Formula & Space group & Theory & Result \\
\hline
Ba$_{2}$GaTeSe$_{5}$ & Cmc2$_{1}$ & r2SCAN+rVV10 & electric field gradient V$_{zz}$ at Ga -5.34 ×10²¹ V/m²; Ga-site field-gradient asymmetry parameter 0.17; magnitude of the Ga quadrupole coupling constant 22.1 MHz; max. NQR freq. (Ga) 11.1 MHz; electric field gradient V$_{zz}$ at Te -54.2 ×10²¹ V/m²; Te-site field-gradient asymmetry parameter 0.14 \\
Sr$_{2}$LaTe$_{3}$ & P$\bar{3}$m1 & r2SCAN+rVV10 & imaginary part of the dielectric constant due to interband transitions at 3 eV 2.4; imaginary part of the dielectric constant due to interband transitions at 5 eV 7.4 \\